[DFT-r2SCAN] CaCu5-type SrCu5 (remark: doubtful): N(EF) = 0.465 states/eV per atom